First-principles data

Compound, Space group, System, Method, Remark, Result
Al3PSb2, P3m1, "neutral Al vacancy (site 3 of 6), 36-atom cell, from the pure elements", r2SCAN+rVV10, -, formation enthalpy 2.90 eV
RuCuAl2, No. 225, "germanium at the aluminum position (Ge_Al), 1 of 16 replaced", DFT (r2SCAN), -, a 5.942 Å; mean dopant-site bond length (CN = 8) 2.548 Å; volumetric strain based on volume per atom 0.366 %
Mg2ZnO3, No. 129, "(0 0 1) surface, slab thickness = 12.7 Å", DFT-PBEsol, -, E_vac − E_VBM 5.07 eV
HgBr2, P-3m1, "sheet, 1 layer", HSE06+D3, -, mean nearest-neighbour (NN) spacing 2.829 Å; thickness excluding van der Waals radii 3.151 Å; a 4.071 Å
rocksalt InTe, -, "antimony at the indium position (Sb_In), 3.7% Sb-doped", WC, "doubtful: the k-mesh, or the interpolation on it, may be too coarse", electronic DOS in a window of about ±0.4 eV centered on the Fermi energy 0.503 states/eV per atom
Hf2Ir, No. 139, "(1 0 0) surface, slab thickness = 8.1 Å", DFT-PBEsol, -, γ_surf 2.61 J/m^2
KFeCr2O8, No. 12, "neutral interstitial iron (Fe_i), cell size N_atoms = 36", DFT-PBEsol, not the ground state, total spin moment m_s of the cell 17 μB; largest local spin magnetic moment μ_spin 3.499 μB
Y2Ni4AuAs3, P-4m2, "neutral Y vacancy, 30-atom cell", hybrid DFT (HSE06), -, electronic DOS in a window of about ±0.4 eV centered on the Fermi energy 0.409 states/eV per atom
ordered Fe3Ge0.5Si0.5, No. 123, "neutral carbon at an interstitial site (C_i), 32 atoms per supercell, pure elements as reference", DFT (r2SCAN), doubtful: it includes the strain energy of another functional's geometry, formation enthalpy 2.40 eV
TaNbWRu, No. 216, "(1 1 0) surface, slab thickness = 4.5 Å", DFT-PBEsol, -, computed electronic band gap 0.00 eV
Pd5SnSi, No. 123, "aluminum at the silicon position (Al_Si), 1 of 4 replaced", r2SCAN+SOC, -, electronic DOS in a window of about ±0.4 eV centered on the Fermi energy 0.220 states/eV per atom
ordered Sc0.375Ga0.375Al0.25N, No. 35, -, r2SCAN+rVV10, -, computed largest energy gap near the Fermi level 2.902 eV; computed E_gap (HOMO-LUMO) 2.902 eV
Sn4SiGe5, Cm, "Sb substituting for Sn (site 2 of 4), 1 in 12", SevenNet-l3i5 (machine-learned potential), -, substitution energy E_sub 0.31 eV
Hf4InSn, No. 124, "(1 0 1) surface, slab thickness = 8.6 Å", DFT-PBEsol, -, computed electronic band gap 0.00 eV
VRh3, No. 194, "(0001) surface, slab thickness = 10.7 Å", DFT (LDA), -, electronic DOS in a window of about ±0.2 eV centered on the Fermi energy 1.136 states/eV per atom
Y2NiF8, C2/m, "(110) surface, 11.0 Å film", DFT (r2SCAN), -, E_vac − E_VBM 5.58 eV
Fe2S3, No. 167, -, DFT-PBEsol, -, electronic DOS in a window of about ±0.4 eV centered on the Fermi energy 0.726 states/eV per atom
YMnCo4, F-43m, "neutral Co vacancy, 24-atom cell, from the pure elements", DFT (r2SCAN), -, formation enthalpy 1.45 eV
NiAgCu2, No. 160, "(11-20) surface, slab thickness = 5.2 Å", DFT-PBEsol, -, γ_surf 1.65 J/m^2
HfZrSnSe6, No. 146, "atomically thin sheet, thickness 1 layer", r2SCAN+rVV10, -, cleavage energy 0.28 J/m^2
ScZrPtPd, No. 216, "(1 1 0) surface, slab thickness = 4.6 Å", DFT (r2SCAN), -, work function φ 3.64 eV
CaAl2O4, P21/m, -, hybrid DFT (HSE06), -, computed largest energy gap near the Fermi level 6.889 eV; computed E_gap (HOMO-LUMO) 6.889 eV
Hf2TaS5Te, No. 156, "neutral interstitial hafnium (Hf_i), cell size N_atoms = 36", HSE06+D3(BJ), -, electronic DOS in a window of about ±0.4 eV centered on the Fermi energy 0.209 states/eV per atom
PbSi7C2, No. 8, -, GFN1-xTB (tight binding), -, electronic DOS in a window of about ±0.4 eV centered on the Fermi energy 0.133 states/eV per atom